First-principles data

Formula  Symmetry  System  Method  Remark  Surface energy γ [J/m^2]  experiment
rhombohedral Nb₂WMo₂ intermetallic  R3̄m, rhombohedral  (101̄1) slab, 11.3 Å slab  r2SCAN+rVV10  doubtful: it includes the strain energy of another functional's geometry  3.50  -
monoclinic hafnium niobium carbide (Hf₅NbC₆)  C2/m, monoclinic  (010) slab, 14.7 Å slab  GGA-PBE  -  3.48  -
In2AlPAs2  Cm  (010) surface, 4.1 Å film  GGA-PBE  -  0.46  -
vacancy-ordered double perovskite Cs2WCl6  Fm-3m  (111) surface, 6.1 Å film  r²SCAN  doubtful: it includes the strain energy of another functional's geometry  0.09  -
(112̄0)-oriented rhombohedral HfZrCN surface  R3m, rhombohedral  6.5 Å slab  GGA-PBE  doubtful: it includes the strain energy of another functional's geometry  3.13  -
monoclinic indium copper oxide (InCu₃O₂)  P2, monoclinic  (100) slab, 4.5 Å slab  MACE-MPA-0+D3(BJ) (machine-learned potential)  -  0.90  -
hexagonal CoCu intermetallic  P6₃/mmc, hexagonal  (101̄0) slab, 6.5 Å slab  SevenNet-0 (machine-learned potential)  -  1.69  -
(112̄0)-oriented rhombohedral AlBAsSb surface  R3m, rhombohedral  3.9 Å slab  r2SCAN+D3(BJ)  doubtful: it includes the strain energy of another functional's geometry  0.81  -
L12 Fe3Pt  Pm-3m  (111) surface, 6.5 Å film  r²SCAN  doubtful: it includes the strain energy of another functional's geometry  2.07  -
hexagonal IrAl₃ intermetallic  P6₃/mmc, hexagonal  (112̄0) slab, 8.6 Å slab  DFT-LDA  -  1.62  -
(101̄0)-oriented wurtzite boron nitride surface  -  8.8 Å slab  GGA-PBEsol  -  2.28  -
(112̄0)-oriented trigonal Al₂NP surface  P3m1, trigonal  7.0 Å slab  DFT-LDA  -  0.57  -
hexagonal TiO (titanium monoxide)  P6̄m2, hexagonal  (112̄0) slab, 5.6 Å slab  GGA-PBEsol  -  2.38  -
(101̄0)-oriented NiAs-type scandium monotelluride surface  -  3.5 Å slab  GGA-PBEsol  -  0.78  -
cubic Mo₃Ni intermetallic  Pm3̄m, cubic  (111) slab, 4.4 Å slab  GGA-PBE  doubtful: it includes the strain energy of another functional's geometry  2.49  -
(010)-oriented FeB-type hafnium monosilicide surface  -  5.7 Å slab  GGA-PBE  -  1.81  -
tetragonal gallium aluminum arsenide (Ga₄AlAs₅)  I4̄, tetragonal  (100) slab, 4.5 Å slab  PBE+D4  doubtful: it includes the strain energy of another functional's geometry  1.26  -
(111)-oriented fluorite-type AuGa₂ surface  -  3.5 Å slab  PBEsol+D3  doubtful: it includes the strain energy of another functional's geometry  0.96  -
(112̄0)-oriented WC-type molybdenum phosphide surface  -  11.2 Å slab  PW91  doubtful: it includes the strain energy of another functional's geometry  2.36  -
(001)-oriented orthorhombic Ti₂NbCN₂ surface  Immm, orthorhombic  18.3 Å slab  GGA-PBEsol  -  2.69  -
trigonal Ni₂In₃ intermetallic  P3̄m1, trigonal  (0001) slab, 10.5 Å slab  MACE-MPA-0 (machine-learned potential)  -  0.90  -
(112̄0)-oriented wurtzite aluminum nitride surface  P6₃mc, hexagonal  4.7 Å slab  PBE+D3  doubtful: it includes the strain energy of another functional's geometry  2.80  -
cubic In (indium)  Fm3̄m, cubic  (110) slab, 6.8 Å slab  GGA-PBE  -  0.36  In (I4/mmm): mean surface energy 0.674 J/m² (high temperature, near melting point)
(001)-oriented face-centered cubic zinc surface  -  7.7 Å slab  GGA-PBEsol  -  1.07  Zn (P63/mmc): mean surface energy 0.83 J/m² (at melting point)